First-principles data

Compound & System & Functional & Remark & Result \\
\hline
β-Si3N4(0001) termination carrying 6.0 NH2 + 6.0 NH per nm² & C atom (in a molecule with no bond to the surface; bonded to 2 C and Si) of intact adsorbed SiPh(OMe)3, adsorbed at a surface density of 0.67 × 10¹⁴ per cm² & r²SCAN ΔSCF on r²SCAN+rVV10 geometries & not checked against measurements & initial-state part of the C 1s shift (relative to C bonded to 2 C and Si in gaseous SiPh(OMe)3) 0.08 eV \\
(101) surface of α-cristobalite SiO2 with a single-silanol density of 4.9 nm⁻² & C atom (in CHCuO2; bonded to H, 2 O and Cu) of the adsorbed product of the step O-Cu(hfac)* + HCOOH → O-Cu(O2CH)* + Hhfac (earlier: Cu(hfac)2 binds at O-H and loses hfac as Hhfac), adsorbed at a surface density of 0.61 × 10¹⁴ per cm² & r²SCAN ΔSCF on r²SCAN+rVV10 geometries & not checked against measurements; the product may have lower forms & initial-state part of the C 1s BE shift, referenced to C bonded to H and 2 O in gaseous HCOOH 0.33 eV \\
bare bixbyite In2O3(111) & C atom (in C5H7O2; bonded to O and 2 C; one of 2 alike) of reacted acetylacetone (enol) (split into C5H7O2 (on In) and H (on O)), coverage 0.56 per nm² & r²SCAN ΔSCF on r²SCAN+rVV10 geometries & not checked against measurements; other products may be lower & initial-state part of the C 1s shift (relative to C bonded to O and 2 C in gaseous Hacac, C-O 1.25 Å, C-C 1.43 to 1.50 Å) 0.91 eV \\
(2×2) adatom and rest-atom reconstruction of bare Si(111) & C atom (in C5H7O2; bonded to O and 2 C; one of 2 alike) of reacted acetylacetone (enol) (split into C5H7O2 (on Si) and H (on Si)), adsorbed at a surface density of 0.65 × 10¹⁴ per cm² & r²SCAN ΔSCF on r²SCAN+rVV10 geometries & not checked against measurements; the real surface's full reconstruction is left out; other products may be lower & initial-state part of the C 1s shift (relative to C bonded to O and 2 C in gaseous Hacac, C-O 1.25 Å, C-C 1.43 to 1.50 Å) 1.85 eV \\
α-alumina & C–Y defect pair (C_Al–Y_Al), charge +1, atom: C with 3 O at 1.30 Å and 1 Y at 3.12 Å, part of the defect & r²SCAN ΔSCF & such values missed their lab check & C 1s BE shift due to initial-state effects, relative to the C-on-Al defect at q = +1 0.06 eV \\
Mo(110)-(2×1) with 0.5 ML of O in threefold hollow sites & C atom (bonded to 2 H, O and C; C-O 1.44 Å, C-C 1.51 Å; one of 2 alike) of intact adsorbed Si(OEt)4, adsorbed at a surface density of 0.89 × 10¹⁴ per cm² & r²SCAN ΔSCF on r²SCAN+rVV10 geometries & not checked against measurements; at best metastable, as a reacted form is lower & initial-state part of the C 1s shift (relative to C bonded to 2 H, O and C in gaseous Si(OEt)4, after adding the adsorbate-free surface's work function) 1.27 eV \\
bare, unpassivated (-111) surface of the monoclinic polymorph of HfO2 & C atom (in C3H5O2; bonded to 2 O and C) of reacted EtCOOH (split into C3H5O2 (on Hf) and H (on O)), adsorbed at a surface density of 0.76 × 10¹⁴ per cm² & r²SCAN ΔSCF on r²SCAN+rVV10 geometries & not checked against measurements; other products may be lower & initial-state part of the C 1s shift (relative to C bonded to 2 O and C in gaseous EtCOOH) 0.78 eV \\
θ-TaN(0001), with a full layer of NH in the places of the next N & C atom (in C6H18HfN3; bonded to 3 H and N; one of 6 alike) of the adsorbed product of the step N-H* + Hf(NMe2)4 → N-Hf(NMe2)3* + HNMe2, adsorbed at a surface density of 1.12 × 10¹⁴ per cm² & r²SCAN ΔSCF on r²SCAN+rVV10 geometries & not checked against measurements; an idealized termination; the program warned about the relaxation's electronic state; the slab is probably too thin, so it may be 0.4 eV off; the product may have lower forms & initial-state part of the C 1s shift (relative to C bonded to 3 H and N in gaseous Hf(NMe2)4, a mean over 8 such atoms, after adding the adsorbate-free surface's work function) -1.05 eV \\
rutile SnO2(110) hydroxylated to 4.7 terminal OH and 4.7 bridging OH per nm² & C atom (in C3H9Si; bonded to 3 H and Si; one of 3 alike) of the adsorbed product of the step O-H* + SiMe3(NMe2) → O-SiMe3* + HNMe2, adsorbed at a surface density of 0.78 × 10¹⁴ per cm² & r²SCAN ΔSCF on r²SCAN+rVV10 geometries & not checked against measurements; the product may have lower forms & initial-state contribution to the C 1s core-level shift relative to C bonded to 3 H and Si in gas-phase SiMe3(NMe2) 0.09 eV \\
hydroxylated hexagonal La2O3(0001), with 10.0 OH per nm² & C atom (in C6H19N3OTa; bonded to 3 H and N; one of 6 alike) of the adsorbed product of the step O-Ta(NMe2)4* + H2O → O-Ta(NMe2)3(OH)* + HNMe2 (earlier: Ta(NMe2)5 binds at O-H and loses NMe2 as HNMe2), coverage 0.83 per nm² & r²SCAN ΔSCF on r²SCAN+rVV10 geometries & not checked against measurements; one of several forms of this termination; the surface is metastable, as it has a lower form; the product may have lower forms & initial-state part of the C 1s shift (relative to C bonded to 3 H and N in gaseous Ta(NMe2)5) -0.72 eV \\